DFT-PBEsol gives Sc4Ni3Sn (space group C2/m) a density of states within about 0.4 eV of the Fermi level of 0.701 states/eV per atom.
DFT (r2SCAN) predicts that Ga substituting for Zn in SrPtZn (space group P63/mmc) (1 in 8) (remark: doubtful) has a density of states within about 0.4 eV of the Fermi level of 0.355 states/eV per atom.
DFT-PBEsol gives Ca3Mg2AgTl6Al3 (space group F222) a density of states within about 0.4 eV of the Fermi level of 0.311 states/eV per atom.
hybrid DFT (HSE06) predicts that a neutral O interstitial in LaScGe2O7 (space group C2) (33-atom simulation cell, with respect to the elemental phases) has a formation energy of 1.54 eV.